Computed values

When Sr substituting for U in UAl2 [Fd-3m] (1 in 8) is calculated with DFT (LDA), the N(E) within ~0.4 eV of E_F is 1.798 states/eV per atom, the near-E_F spin polarization is 39.90 % and the largest on-site spin moment is 1.863 Bohr magnetons.

When InAg3Mg2 [No. 65] is calculated with PET-OMAD-S (machine-learned potential), the bulk modulus K is 71 GPa.

We ran DFT-HSE06 on substitutional chromium on the copper site (site 1 of 2) in kesterite copper zinc tin selenide [No. 82] (1 of 8 replaced) and found that its computed widest band gap in the vicinity of the Fermi level is 0.251 eV, its computed energy of the lowest unoccupied state relative to the highest occupied state is 0.161 eV, its M_tot per cell is 5 Bohr magnetons and its largest on-site spin moment is 4.057 Bohr magnetons. When undoped Cu2ZnSnSe4 (tetragonal, I-4) is measured, the band gap is 1.0 eV.

When P substituting for C (site 4 of 5) in NbWSi3C5 [P3m1] (1 in 20) is calculated with DFT-r2SCAN, the unit cell dimension a is 3.141 Å, the c lattice constant is 13.79 Å, the mean distance between the dopant and its 4 nearest neighbours is 2.311 Å and the volume change per atom is 1.819 %.

When the (100) surface of LaZn2GaGe [Imm2] (8.5 Å film) is calculated with DFT-r2SCAN, the work function Φ is 4.00 eV.

When RhZrMg2 [No. 139] is calculated with DFT-PBEsol, the mean atomic volume is 19.1 Å³ per atom.

When Rh6IrSc [No. 225] is calculated with DFT-HSE06, the N(E) within ~0.4 eV of E_F is 0.623 states/eV per atom.

We ran PBEsol+DMFT on the (110) surface of CoPt4Pd [P4/mmm] (5.8 Å film) and found that its largest screened d-shell local moment in the paramagnetic phase is 1.832 Bohr magnetons and its largest instantaneous d-shell moment m_inst is 2.002 Bohr magnetons.